HISS + one-dimensional multiphonon theory with HSE06 coupling predicts that a complex of substitutional F on the N site and substitutional S on the N site in wurtzite gallium nitride (spin-polarized, total moment 1 μB at charge state +2 and 0 μB at charge state +1) (remark: one charge is never the lowest (negative U); the pair isn't bound at some charges; from an extrapolated curve; such values missed their lab check badly, and real capture can be far faster) has a direct nonradiative multiphonon electron capture cross section at room temperature, initial charge state +2 of 2e-14 cm².